Simulation summary

a-HfO₂ with an OH site density of 6.7 sites/nm², AsH3 adsorbed, 1.19 nm² cell, gas at 10 Pa by transition-state theory on optB88-vdW//r2SCAN+rVV10 (remark: not checked against measurements; one patch of a glass that a learned potential made) => log10 of the fractional coverage of physisorbed or chemisorbed intact molecules in equilibrium with the gas at 250 °C, not counting reactions -6.2